Simulation summary

Formula & Symmetry & Case & Method & Remark & Result \\
\hline
MgRbCsI₄ & No. 107 & - & HSE & - & theoretical bandgap energy 3.6 eV \\
B$_5$N$_2$PAs$_2$ & Cm & neutral V$_{N}$ (site 1 of 2), 30-atom cell & DD-r2SCANH & - & theoretical HOMO-LUMO energy gap ΔE$_{HL}$ 0.842 eV; net magnetic moment of the simulation cell (spin only) 1 μB; largest atomic spin magnetic moment 0.282 μB \\
Si$_2$S$_3$Se & Cm & As$_{S}$ (site 2 of 3), 1 in 24 & mBJ & - & net magnetic moment of the simulation cell (spin only) 1 μB; largest atomic spin magnetic moment 0.417 μB \\
Ta3Cu2AuZn6 & Cmmm & - & AM05 & - & theoretical bandgap energy 0.0 eV \\
ScPd & - & (110) film, about 9 Å thick & r²SCAN & - & E$_{vac}$ − E$_F$ 2.7 eV \\
Ra2SrPo3 & P-3m1 & - & r²SCAN & - & B$_0$ 27 GPa \\
Nb8RuAl3C4 & Imm2 & neutral Ru interstitial, 32-atom cell, from the pure elements & rMS-RPBEl & doubtful: it includes the strain energy of another functional's geometry & formation energy 0.5 eV \\
Cr$_3$Ir & Pm-3n & - & r2SCAN-L & - & mean density of states in a window of roughly ±0.4 eV centred on E$_F$ 1.425 states/eV per atom \\
Hg3ZnS4 & - & (010) film, about 8 Å thick (on the ordered crystal's own axes), with Se for the outermost S & GGA-PBEsol & - & theoretical minimum direct band gap 0.930 eV \\
Sb2SnTeSe4 & P1 & - & MS-B86bl & - & hole conductivity effective mass (directional harmonic mean) 0.637 m_e \\
Mg3Gd2Ni2 & Cmmm & (110) surface, 7.6 Å film & GGA-PBEsol & - & specific surface energy 1.2 J m⁻² \\
Ni7GaAs2 & I4/mmm & - & GGA-PBEsol & - & lowest zone-center optical phonon frequency (negative if imaginary) 105.2 1/cm \\
Zn3GaAl12 & P4/mmm & - & GGA-PBEsol & - & mean density of states in a window of roughly ±0.4 eV centred on E$_F$ 0.395 states/eV per atom \\
Ti3WIr2 & - & (110) film, about 9 Å thick ({110} on the underlying cubic axes) & HSE & - & mean density of states in a window of roughly ±0.2 eV centred on E$_F$ 0.610 states/eV per atom \\
zinc silicon nitride (ZnSiN$_2$) & I-42d & - & HSE & - & a-axis lattice constant 6.295 Å; cell parameter along the b axis 6.295 Å; cell parameter along the c axis 8.286 Å; ρ$_{calc}$ 4.915 g/cm³; average distance from each atom to its closest neighbor 1.820 Å; average distance between Zn and its 4 nearest neighbours 2.047 Å \\
MgCu$_2$GeSe$_4$ & I-42m & (100)-oriented surface, 14.3 Å film & HISS & - & theoretical minimum direct band gap 1.685 eV \\